Cu2Ta (I4/mmm) / BEEF-vdW / electronic DOS in a window of about ±0.2 eV centered on the Fermi energy: 0.807 states/eV per atom / mean Fermi velocity ⟨vF⟩: 5.311 10⁵ m/s